Computed values

PBE+D3(BJ) predicts that W₃TaS₇Se (P3m1) has an E_f of -1.0 eV atom⁻¹.
PBEsol gives V₂WTiO₈ (Pm) an E_f of -2.5 eV atom⁻¹.
MACE-MPA-0 (machine-learned potential) predicts that TiWGe₂Si₂ (C2) has an E_f of -0.3 eV atom⁻¹.
PBE predicts that Cu₂GaN₂I (I-4m2) has an E_f of 0.4 eV atom⁻¹.
TPSS gives InScZnO₄ (R3m) (remark: doubtful: it includes the strain energy of another functional's geometry) an E_f of -2.2 eV atom⁻¹.
PBEsol predicts that Cs₂RbPb₃I₉ (P-3m1) (remark: doubtful: it includes the strain energy of another functional's geometry) has an E_f of -1.1 eV atom⁻¹.
PBE predicts that ordered In₀.₅GaAl₀.₅S₃ (Cm) has an E_f of -0.7 eV atom⁻¹.
PBEsol gives CdSSe₄ (Pmn2₁) an E_f of 0.0 eV atom⁻¹.